First-principles data

SrNi12B6 (R-3m), Au substituting for Ni (3-fold site), 4.17% Au by DFT-PBEsol -> density of states within about 0.4 eV of the Fermi level 0.493 states/eV per atom